Measurements on Ni3Si (Pm-3m) find a Young's modulus of 139.3 GPa. L12 trinickel silicide was studied in DFT-r2SCAN, where its D(E) averaged from about 0.2 eV below to about 0.2 eV above EF equals 0.548 states/eV per atom, its average band velocity magnitude at EF equals 1.572 10⁵ m/s, its G_VRH equals 119.8 GPa, its modulus of elasticity (Hill average) equals 308.2 GPa, its elastic modulus C11 equals 354.8 GPa and its elastic modulus C12 equals 183.8 GPa. La2LiO6Ta [P21/c] was studied in DFT-PBEsol, where its E_form equals -3.2 eV/atom.